DFT results

- tetragonal GaCd2CuTe4 (I-4): DD-r²SCANH with spin-orbit coupling computed E_gap 1.1 eV